* InGa3O6 (Cm): PBEsol (remark: doubtful) hole mass (harmonic mean over directions) 0.582 m_e